NH<sub>2</sub>/H-terminated GaN(10-10) (one NH<sub>2</sub> on each surface Ga, one H on each surface N), band of the N-H stretch of weakly hydrogen-bonded NH bonded to three Ga (6 modes per cell), in-plane cell area of 1.0 nm²
functional: r2SCAN+rVV10
remark: not checked against measurements
IR band intensity per simulation cell (electric field along the surface normal): 58 km/mol